compound, symmetry, method, remark, result, experiment
Sr₂BiRuO₆, "C2/m, #12", r2SCAN shifted to the HSE06 gap, -, refractive index at long wavelengths 2.76; electronic permittivity 7.62; refractive index at 589 nm 2.73; birefringence at long wavelengths 0.109; birefringence at 589 nm 0.282; onset of direct absorption at 1 per μm 1.38 eV, -
PaPuVO₆, "P-31c, #163", r²SCAN, -, electron density of states mass 2.8 m_e; effective density of conduction states at 300 K 1.2e+20 per cm³; distance to the next conduction band of its spin 0.00 eV; distance to the conduction bottom of the other spin 1.20 eV; hole mass 6.6 m_e; hole density of states mass 9.7 m_e, -
Sr₂Sb₂O₂Se₃, "C2/m, #12", r²SCAN, -, elastic constant (C44) 18.7 GPa; elastic constant (C55) 32.2 GPa; elastic constant (C66) 11.3 GPa; elastic constant (C15) 6.9 GPa; elastic constant (C25) 8.7 GPa; elastic constant (C35) 10.7 GPa, -
Sc₄Si₂C, "C2/m, #12", r²SCAN, -, magnetisation 0.19 T; spin polarisation at Fermi level 33 %, -
Mo₃N₂, "R-3m, #166", r²SCAN, -, field gradient Vzz (N) 0.61 ×10²¹ V/m²; field gradient's asymmetry (N) 0.00; quadrupole coupling size (N) 0.301 MHz; highest NQR line (N) 0.226 MHz, -
TiNbFe₂, "P4/mmm, #123", r²SCAN, -, site moments (Ti) -0.84 μB; site moments (Nb) -0.55 μB; site moments (Fe) 1.83 μB, -
CaGeBr₄, "C2/m, #12", r2SCAN+rVV10, -, mean Bader charge (Ca) 1.55 e; mean Bader charge (Ge) 1.00 e; mean Bader charge (Br) -0.64 e, -
Y₄CAsS₂, "I4/mmm, #139", r²SCAN, -, resistivity times mean free path along worst axis 30.5 ×10⁻¹⁶ Ω m², -
MnAlO₄, "I4₁md, #109", r2SCAN+U, -, magnetisation 0.43 T; spin polarisation at Fermi level 99 %, -
RbRuO₄, "I4₁/a, #88", r²SCAN, -, net magnetic moment 0.00 μB per atom, -
Ba₃UHf₂O₉, "P-3m1, #164", r2SCAN+U, -, formation energy -3.62 eV per atom, -
Y₃AuZn₂, "P4/mmm, #123", r²SCAN, -, formation energy -0.57 eV per atom, -
Tl3Fe2S4, Pnma, r²SCAN, -, mean spins with what they induce (Fe) 4.14 μB, -
Ti₃VN₄, "Cmmm, #65", r²SCAN, -, field gradient Vzz (V) 0.23 ×10²¹ V/m²; field gradient's asymmetry (V) 0.79; quadrupole coupling size (V) 0.291 MHz; highest NQR line (V) 0.058 MHz, -
Sr₂UF₈, "C2/m, #12", r2SCAN+U, -, "electrons per atom (filled shells, U 6d) 1.1; band centre from the valence band top (filled shells, U 6d) -5.55 eV; electrons per atom (filled shells, U 5f) 2.6; band centre from the valence band top (filled shells, U 5f) -0.94 eV; electrons per atom (filled shells, F 2p) 5.6; band centre from the valence band top (filled shells, F 2p) -4.09 eV", -
Tl₃Bi₂NpS₆, "C2/m, #12", HSE06, -, theoretical band gap 1.23 eV, -
Zn8Sb, I4/mmm, r²SCAN, -, states at Fermi level with spin-orbit coupling 0.30 per eV per atom, -
C₁₈H₄F₁₀N₂O, "P1, #1", r2SCAN+rVV10, -, mean Bader charge (C) 0.55 e; mean Bader charge (H) 0.11 e; mean Bader charge (O) -1.14 e; mean Bader charge (N) -1.26 e; mean Bader charge (F) -0.67 e, -
Ti₂Nb₅Rh, "Pbam, #55", r²SCAN, -, interband ε2 (3 eV) 18; interband ε2 (5 eV) 13, -
Y2RhIr, P4/mmm, r²SCAN, -, width of hyperbolic range 0.00 eV; mean interband ε2 from 800 to 2500 nm 38, -
YHfGa₃, "Cmcm, #63", r²SCAN, -, nearest neighbours (Ga–Ga) 2.36 Å; nearest neighbours (Hf–Ga) 2.73 Å; nearest neighbours (Y–Ga) 3.06 Å, -
BaPbGeO₄, "P2₁2₁2₁, #19", r²SCAN, -, bulk over shear modulus 1.90; longitudinal sound speed 3.72 km/s; transverse sound speed 2.07 km/s; mean sound speed 2.30 km/s; Debye temperature 264 K; minimum lattice thermal conductivity 0.65 W/(m K), -
AgGa, "R-3m, #166", r²SCAN, -, unscreened plasma energy of free electrons 8.21 eV; least unscreened plasma energy over polarisations 7.67 eV; lowest plasmon 10.77 eV; plasmonic quality −ε1/ε2 at 633 nm 1.3; sunlight absorbed by an opaque piece 18 %; daylight through a 10 nm film 18 %, -
HfZr₅In₃, "P6₃/mcm, #193", r²SCAN, -, elastic constant (C11) 180 GPa; elastic constant (C12) 97.7 GPa; elastic constant (C13) 47.1 GPa; elastic constant (C33) 210 GPa; elastic constant (C44) 49.9 GPa, -
KNd₂NbO₆, "C2/m, #12", r²SCAN, 4f levels left out, energy above hull 0.0 meV/atom; density 5.66 g/cm³, -
C20H28N8Na2NiO6, P-1, r2SCAN+rVV10 shifted to the HSE06 gap, -, refractive index at long wavelengths 1.65; electronic permittivity 2.71; refractive index at 589 nm 1.68; birefringence at long wavelengths 0.194; birefringence at 589 nm 0.211; Abbe number 32, -
CuRhGeS₄, "Imma, #74", r²SCAN, -, elastic constant (C11) 183 GPa; elastic constant (C12) 57.3 GPa; elastic constant (C13) 74.0 GPa; elastic constant (C22) 188 GPa; elastic constant (C23) 78.0 GPa; elastic constant (C33) 165 GPa, -
Zn(OH)F, Pnma, HSE06, -, theoretical least direct gap 4.82 eV; theoretical band gap with spin-orbit coupling 4.82 eV, "Zn(OH)F (Pna21): optical gap 3.25 eV (298 K, indirect transition assumed in Tauc analysis, UV-Vis Tauc plot)"
LaNiAl11, C2/m, r²SCAN, -, resistivity times mean free path along worst axis 14.6 ×10⁻¹⁶ Ω m², -
LaHgTc₂O₈, "P-3m1, #164", r2SCAN+rVV10, -, "electrons per atom (filled shells, La 5d) 1.1; band centre from the Fermi level (filled shells, La 5d) -5.75 eV; electrons per atom (filled shells, La 4f) 0.2; band centre from the Fermi level (filled shells, La 4f) -5.03 eV; electrons per atom (filled shells, Hg 5d) 10; band centre from the Fermi level (filled shells, Hg 5d) -6.01 eV", -
LaMgIn₂, "Fm-3m, #225", r²SCAN, -, absorption of a small sphere in water (400 to 700 nm) 15 μm²/μm³; absorption of a small sphere in water (700 to 1350 nm) 4.5 μm²/μm³, -
Ti₂Ni₂RhPtAl₂, "P-4m2, #115", r²SCAN, -, volume 13.7 Å³ per atom, -